B4 Nb1 Ti1 [I-4m2]
functional: r²SCAN
second-order elastic constant C11: 560 GPa
second-order elastic constant C12: 152 GPa
second-order elastic constant C13: 119 GPa
second-order elastic constant C33: 670 GPa
second-order elastic constant C44: 259 GPa
second-order elastic constant C66: 266 GPa